crystal  symmetry  system  functional  remark  result
trigonal Ca2SrO3  P-3m1  V_Sr center, Δμ at the growth limit of lowest defect ΔH_f  r2SCAN with HSE06 band edges  -  formation energy with Fermi level at valence band top (charge +2) 3.26 eV; formation energy with Fermi level at valence band top (charge -1) 3.78 eV; formation energy with Fermi level at valence band top (charge -2) 5.03 eV
tetragonal Al2BiS4  P4/nnc  N_S center, Δμ at the growth limit of lowest defect ΔH_f  r2SCAN with HSE06 band edges  further charges may be stable  formation energy with Fermi level at valence band top (charge +1) 1.95 eV; formation energy with Fermi level at valence band top (charge -1) 3.55 eV
HgIn4P4S  R3m  Li on Hg's site, in the growth that favours it most  r2SCAN+rVV10 with HSE06 band edges  -  formation energy with Fermi level at valence band top (charge 0) 1.61 eV; formation energy with Fermi level at valence band top (charge -1) 1.64 eV
Mg2GeO4  Pnma  Al on Mg's site, site 4c at 0.22 0.25 0.49, in the growth that favours it most  r2SCAN with HSE06 band edges  further charges may be stable  formation energy with Fermi level at valence band top (charge +1) -2.81 eV; formation energy with Fermi level at valence band top (charge -1) 7.66 eV
orthorhombic AuK2P  Cmcm  Ba_K center, Δμ at the growth limit of lowest defect ΔH_f  r2SCAN+rVV10 with HSE06 band edges  -  formation energy with Fermi level at valence band top (charge +1) -0.54 eV; formation energy with Fermi level at valence band top (charge 0) 0.92 eV
orthorhombic Sc2SrS4  Pnma  V_Sc center, 4c site (0.06, 0.25, 0.39), most favorable growth conditions for this defect  r2SCAN with HSE06 band edges  further charges may be stable  formation energy with Fermi level at valence band top (charge +3) 1.74 eV; formation energy with Fermi level at valence band top (charge +2) 1.93 eV; formation energy with Fermi level at valence band top (charge +1) 1.99 eV; formation energy with Fermi level at valence band top (charge 0) 3.15 eV; formation energy with Fermi level at valence band top (charge -1) 3.39 eV; formation energy with Fermi level at valence band top (charge -3) 5.45 eV
trigonal Sr3P6O6N8  P-3  C_N center, 2d position (1/3, 2/3, 0.58), host decomposition products as chemical reservoirs  r2SCAN with HSE06 band edges  further charges may be stable  formation energy with Fermi level at valence band top (charge 0) 2.07 eV; formation energy with Fermi level at valence band top (charge -1) 3.44 eV
monoclinic Al2K3As3  P2_1/m  As_Al center, Δμ at the growth limit of lowest defect ΔH_f  r2SCAN+rVV10 with HSE06 band edges  further charges may be stable  formation energy with Fermi level at valence band top (charge +1) 0.84 eV; formation energy with Fermi level at valence band top (charge 0) 1.32 eV; formation energy with Fermi level at valence band top (charge -1) 2.68 eV; formation energy with Fermi level at valence band top (charge -2) 3.84 eV; formation energy with Fermi level at valence band top (charge -3) 5.97 eV; formation energy with Fermi level at valence band top (charge -4) 8.04 eV
rhombohedral Nb3TaLi4O12  R3  F_O center, 9b position, fractional coordinates 0.01, 0.38, 0.47, optimal growth conditions for forming the defect  r2SCAN with HSE06 band edges  further charges may be stable  formation energy with Fermi level at valence band top (charge +1) -3.41 eV; formation energy with Fermi level at valence band top (charge 0) 0.86 eV
tetragonal Zn2GeSiN4  I-4  Sb_Ge center, at the chemical potentials of the host's decomposition phases  r2SCAN with HSE06 band edges  -  formation energy with Fermi level at valence band top (charge +1) 0.26 eV
tetragonal Al2SbAs  P-4m2  V_Al center, Δμ at the growth limit of lowest defect ΔH_f  r2SCAN+rVV10 with HSE06 band edges  further charges may be stable  formation energy with Fermi level at valence band top (charge +1) 2.47 eV; formation energy with Fermi level at valence band top (charge 0) 2.58 eV; formation energy with Fermi level at valence band top (charge -1) 2.95 eV; formation energy with Fermi level at valence band top (charge -2) 3.93 eV; formation energy with Fermi level at valence band top (charge -3) 5.40 eV
monoclinic GaIn2BiS6  P2_1/m  F_S center, at (0.46, 0.25, 0.73), Wyckoff 2e, for the growth condition that minimizes the defect's E_f  r2SCAN+rVV10 with HSE06 band edges  further charges may be stable  formation energy with Fermi level at valence band top (charge +1) -0.98 eV; formation energy with Fermi level at valence band top (charge -1) 3.92 eV